First-principles data

LDA gives a two-dimensional crystal of SnSSe (P3m1, No. 156) (N = 5 layers) a cleavage energy of 0.18 J/m^2.

rev-vdW-DF2 gives a two-dimensional crystal of WMoO6 (Pmn21, No. 31) (N = 2 layers) a cleavage energy of 0.30 J/m^2.

PBE+D3(BJ) predicts that a two-dimensional crystal of TiMoSe4 (Pmma, No. 51) (1L) has a cleavage energy of 0.56 J/m^2.

PBE+D3(BJ) predicts that a two-dimensional crystal of Zr2N2ClBr (R3m, No. 160) (1L) has a cleavage energy of 0.30 J/m^2.